Simulation summary

[GGA-PBE] Si1 Ta2 Zr1 (P4/mmm, #123), spin-paired calculation: density = 10.84 g/cm³, cohesive energy = 7.25 eV/atom, states at Fermi level = 0.73 per eV per atom